Calculated properties

Mg2 Mn1 S6 Sc2 in C2/m, (110) facet, 15.7 Å film | optPBE-vdW | largest spin moment on one atom 4.273 μB
TaNbMoMn in P4mm, (110) surface, 6.6 Å film | r2SCAN+rVV10 | largest spin moment on one atom 3.426 μB
Cl1 Rb1 in R3m, sulfur substituting for chlorine (site 2 of 2), 25% S | HSE06 hybrid DFT (remark: doubtful: differences from other cells or methods may come from unequal k-meshes, smearings or other settings) | largest spin moment on one atom 0.589 μB
Br1 O1 Pu1 in P4/nmm | r2SCAN meta-GGA | largest spin moment on one atom 4.982 μB
Ni1 O4 Zn3 in Cmmm | OFR2 (remark: not the ground state) | largest spin moment on one atom 1.574 μB
Ba1 F6 Os1 in R$\bar{3}$, (11$\bar{2}$0) facet, 7.5 Å film | HISS | largest spin moment on one atom 1.224 μB
O6 V2 Zn1 in Amm2, neutral native zinc interstitial, 36-atom cell | EV93 | largest spin moment on one atom 0.748 μB
ScZnCrO4 in Imma | optB88-vdW | largest spin moment on one atom 2.686 μB
As1 Cr1 Te1 in Pca2$_{1}$, (100) facet, 12.6 Å film | DFT-LDA | largest spin moment on one atom 3.513 μB
In6ReO12 in R-3, neutral Cu interstitial, 38-atom cell | r2SCAN meta-GGA (remark: doubtful) | largest spin moment on one atom 1.669 μB
ErSCl in Pmmn, sheet, 2 layers | HSE06+D3(BJ) | largest spin moment on one atom 2.957 μB
Ba3 Fe2 O9 Zr1 in P$\bar{3}$m1 | MS1 (remark: doubtful: the moment doesn't fit the electron count, so bands are partly filled on this k-mesh) | largest spin moment on one atom 2.106 μB